PET-OMat-S (machine-learned potential) predicts that a neutral Mg-on-Be antisite (site 3 of 3) in MgBe3O4 [Cm] (32-atom cell, from the pure elements) has a formation enthalpy of 0.67 eV.
PBE gives a neutral Al-on-Sc antisite (Al_{Sc}) in ScGa₂AlO₆ [R3] (pure-element reservoirs, 40-atom supercell) a formation enthalpy of 1.30 eV.
PBE+D3(BJ) predicts that a neutral Al-on-S antisite (Al_{S}) in ordered AlSe₀.₅S₀.₅ [P6̄m2] (pure-element reservoirs, 72-atom supercell) has a formation enthalpy of 4.68 eV.
MACE-MPA-0 (machine-learned potential) predicts that a neutral Ni vacancy (site 1 of 2) in Ni3Si [P4/mmm] (under +2% of biaxial strain in the (001) plane, 32-atom cell, Si-rich) has a formation enthalpy of 0.76 eV.